{"formula": "BN", "sg": "F-43m", "case": "Ca on B's site", "xc": "r²SCAN", "r_min(Ca–N), charge state q = 0 [angstrom]": 1.90, "Ca off-site displacement, q = 0 [angstrom]": 0.25, "r_min(Ca–N), charge state q = -1 [angstrom]": 1.95, "Ca off-site displacement, q = -1 [angstrom]": 0.03}